According to r²SCAN, ordered LaGa0.5Al0.5 [Amm2] (remark: metallic, and in good metals electrons carry most of the heat) has a B/G ratio of 2.94, a speed of longitudinal sound waves of 3.51 km s⁻¹, a sound velocity v_T (shear mode) of 1.70 km s⁻¹, a Debye-averaged speed of sound of 1.91 km s⁻¹, a T_D of 185 K and a κ_L,min of 0.41 W m-1 K-1.
According to r²SCAN, Ca2MnN3 [C2/c] has a B/G ratio of 2.11, a speed of longitudinal sound waves of 6.73 km s⁻¹, a sound velocity v_T (shear mode) of 3.63 km s⁻¹, a Debye-averaged speed of sound of 4.05 km s⁻¹, a T_D of 508 K and a κ_L,min of 1.4 W m-1 K-1.
According to r2SCAN+rVV10, SrPd4Bi12 [Im-3] (remark: metallic, and in good metals electrons carry most of the heat) has a B/G ratio of 3.82, a speed of longitudinal sound waves of 3.02 km s⁻¹, a sound velocity v_T (shear mode) of 1.33 km s⁻¹, a Debye-averaged speed of sound of 1.50 km s⁻¹, a T_D of 146 K and a κ_L,min of 0.34 W m-1 K-1.
At the r²SCAN level, wadeite-type K2SnSi3O9 shows a B/G ratio of 1.75, a speed of longitudinal sound waves of 6.36 km s⁻¹, a sound velocity v_T (shear mode) of 3.62 km s⁻¹, a Debye-averaged speed of sound of 4.03 km s⁻¹, a T_D of 501 K and a κ_L,min of 1.3 W m-1 K-1.
According to r2SCAN+rVV10, SrInP [P4/nmm] (remark: metallic, and in good metals electrons carry most of the heat) has a B/G ratio of 1.51, a speed of longitudinal sound waves of 4.13 km s⁻¹, a sound velocity v_T (shear mode) of 2.45 km s⁻¹, a Debye-averaged speed of sound of 2.71 km s⁻¹, a T_D of 264 K and a κ_L,min of 0.54 W m-1 K-1.
According to r²SCAN, Ag2In8Sn [P-1] (remark: metallic, and in good metals electrons carry most of the heat) has a B/G ratio of 7.60, a speed of longitudinal sound waves of 2.60 km s⁻¹, a sound velocity v_T (shear mode) of 0.87 km s⁻¹, a Debye-averaged speed of sound of 0.99 km s⁻¹, a T_D of 101 K and a κ_L,min of 0.28 W m-1 K-1.
At the r²SCAN level, LaCo2B6 [Immm] (remark: metallic, and in good metals electrons carry most of the heat) shows a B/G ratio of 1.43, a speed of longitudinal sound waves of 8.31 km s⁻¹, a sound velocity v_T (shear mode) of 5.00 km s⁻¹, a Debye-averaged speed of sound of 5.53 km s⁻¹, a T_D of 785 K and a κ_L,min of 2.3 W m-1 K-1.
According to r²SCAN, Sr2CaPtO6 [P21/c] has a B/G ratio of 2.37, a speed of longitudinal sound waves of 5.61 km s⁻¹, a sound velocity v_T (shear mode) of 2.92 km s⁻¹, a Debye-averaged speed of sound of 3.26 km s⁻¹, a T_D of 405 K and a κ_L,min of 1.1 W m-1 K-1.
At the r²SCAN level, Sc2FeGa8 [P4/mmm] (remark: metallic, and in good metals electrons carry most of the heat) shows a B/G ratio of 1.65, a speed of longitudinal sound waves of 4.98 km s⁻¹, a sound velocity v_T (shear mode) of 2.88 km s⁻¹, a Debye-averaged speed of sound of 3.20 km s⁻¹, a T_D of 375 K and a κ_L,min of 0.93 W m-1 K-1.
According to r2SCAN+rVV10, C13H5Cl4N2S [P-1] has a B/G ratio of 2.10, a speed of longitudinal sound waves of 3.40 km s⁻¹, a sound velocity v_T (shear mode) of 1.84 km s⁻¹, a Debye-averaged speed of sound of 2.05 km s⁻¹, a T_D of 260 K and a κ_L,min of 0.72 W m-1 K-1.
At the r²SCAN level, Pd2AuZn9 [P4/mmm] (remark: metallic, and in good metals electrons carry most of the heat) shows a B/G ratio of 3.72, a speed of longitudinal sound waves of 4.20 km s⁻¹, a sound velocity v_T (shear mode) of 1.87 km s⁻¹, a Debye-averaged speed of sound of 2.11 km s⁻¹, a T_D of 260 K and a κ_L,min of 0.75 W m-1 K-1.
At the r²SCAN level, Sr5LaZn6 [Cmmm] (remark: metallic, and in good metals electrons carry most of the heat) shows a B/G ratio of 1.50, a speed of longitudinal sound waves of 3.56 km s⁻¹, a sound velocity v_T (shear mode) of 2.11 km s⁻¹, a Debye-averaged speed of sound of 2.34 km s⁻¹, a T_D of 227 K and a κ_L,min of 0.46 W m-1 K-1.
According to r2SCAN+U, Ba3Ti3O8 [P-1] has a B/G ratio of 1.63, a speed of longitudinal sound waves of 6.54 km s⁻¹, a sound velocity v_T (shear mode) of 3.80 km s⁻¹, a Debye-averaged speed of sound of 4.22 km s⁻¹, a T_D of 519 K and a κ_L,min of 1.3 W m-1 K-1.
At the r²SCAN level, Sr2B2O5 [P21/c] shows a B/G ratio of 2.44, a speed of longitudinal sound waves of 5.66 km s⁻¹, a sound velocity v_T (shear mode) of 2.92 km s⁻¹, a Debye-averaged speed of sound of 3.27 km s⁻¹, a T_D of 407 K and a κ_L,min of 1.1 W m-1 K-1.
According to r²SCAN, Ti4Co5Ni [P4/mmm] (remark: metallic, and in good metals electrons carry most of the heat) has a B/G ratio of 1.77, a speed of longitudinal sound waves of 6.41 km s⁻¹, a sound velocity v_T (shear mode) of 3.64 km s⁻¹, a Debye-averaged speed of sound of 4.04 km s⁻¹, a T_D of 514 K and a κ_L,min of 1.4 W m-1 K-1.
At the r²SCAN level, Ca3InAs2N [Immm] shows a B/G ratio of 1.55, a speed of longitudinal sound waves of 5.33 km s⁻¹, a sound velocity v_T (shear mode) of 3.14 km s⁻¹, a Debye-averaged speed of sound of 3.48 km s⁻¹, a T_D of 369 K and a κ_L,min of 0.82 W m-1 K-1.
According to r²SCAN, TlSbF4 [P21/c] has a B/G ratio of 3.09, a speed of longitudinal sound waves of 2.11 km s⁻¹, a sound velocity v_T (shear mode) of 1.00 km s⁻¹, a Debye-averaged speed of sound of 1.13 km s⁻¹, a T_D of 129 K and a κ_L,min of 0.34 W m-1 K-1.
At the r2SCAN+rVV10 level, KLaGeSe4 [P21] shows a B/G ratio of 1.73, a speed of longitudinal sound waves of 3.01 km s⁻¹, a sound velocity v_T (shear mode) of 1.72 km s⁻¹, a Debye-averaged speed of sound of 1.91 km s⁻¹, a T_D of 184 K and a κ_L,min of 0.38 W m-1 K-1.
At the r2SCAN+U level, low-temperature tetragonal La2NiO4 shows a B/G ratio of 2.50, a speed of longitudinal sound waves of 5.49 km s⁻¹, a sound velocity v_T (shear mode) of 2.81 km s⁻¹, a Debye-averaged speed of sound of 3.14 km s⁻¹, a T_D of 391 K and a κ_L,min of 1.1 W m-1 K-1.
According to r2SCAN+rVV10, ZnIn2Te4 [I-42m] has a B/G ratio of 1.84, a speed of longitudinal sound waves of 3.13 km s⁻¹, a sound velocity v_T (shear mode) of 1.75 km s⁻¹, a Debye-averaged speed of sound of 1.95 km s⁻¹, a T_D of 180 K and a κ_L,min of 0.35 W m-1 K-1.
According to r²SCAN, VCoCuAl [F-43m] has a B/G ratio of 2.46, a speed of longitudinal sound waves of 6.10 km s⁻¹, a sound velocity v_T (shear mode) of 3.13 km s⁻¹, a Debye-averaged speed of sound of 3.51 km s⁻¹, a T_D of 455 K and a κ_L,min of 1.3 W m-1 K-1.
According to r²SCAN, PrRhC2 [Amm2] (remark: metallic, and in good metals electrons carry most of the heat) has a B/G ratio of 2.04, a speed of longitudinal sound waves of 5.74 km s⁻¹, a sound velocity v_T (shear mode) of 3.13 km s⁻¹, a Debye-averaged speed of sound of 3.49 km s⁻¹, a T_D of 424 K and a κ_L,min of 1.1 W m-1 K-1.
At the r2SCAN+rVV10 level, SbAsSe3 [P21/m] shows a B/G ratio of 2.17, a speed of longitudinal sound waves of 2.65 km s⁻¹, a sound velocity v_T (shear mode) of 1.42 km s⁻¹, a Debye-averaged speed of sound of 1.58 km s⁻¹, a T_D of 159 K and a κ_L,min of 0.35 W m-1 K-1.
According to r²SCAN, Au4In [C2/m] (remark: metallic, and in good metals electrons carry most of the heat) has a B/G ratio of 7.57, a speed of longitudinal sound waves of 3.08 km s⁻¹, a sound velocity v_T (shear mode) of 1.03 km s⁻¹, a Debye-averaged speed of sound of 1.17 km s⁻¹, a T_D of 133 K and a κ_L,min of 0.41 W m-1 K-1.